Calculated properties

compound & symmetry & functional & DOS within ~0.2 eV of E$_{F}$ [states/eV per atom] \\
\hline
Mo$_{2}$Ti$_{3}$Zn & P4/mmm & LDA & 1.145 \\